{"formula": "intermetallic Ta3Nb4Rh", "sg": "P4/mmm", "case": "(110) slab, film 4.6 angstroms in thickness", "xc": "HSE06", "calculated energy gap [eV]": 0.00}
{"formula": "Sn3S4Se2", "sg": "R3", "case": "sheet, layer number N = 1", "xc": "HISS", "calculated energy gap [eV]": 2.33}
{"formula": "cesium lithium silver chloride Cs2LiAgCl4", "sg": "P4mm", "xc": "HSE06", "calculated energy gap [eV]": 4.02}
{"formula": "intermetallic Nb5Cr4Fe", "sg": "P4/mmm", "case": "(110) slab, film 4.3 angstroms in thickness", "xc": "r2SCAN", "calculated energy gap [eV]": 0.00}